First-principles data

Compound, Space group, Case, Functional, Average nearest-neighbor distance ⟨dNN⟩ [Å], Extent of the slab's atomic coordinates along the surface normal [Å], Smallest interatomic separation [Å]
rock-salt TiN, Fm-3m, "(110) surface, 7.4 Å film", PBEsol, 2.011, 5.876, 1.964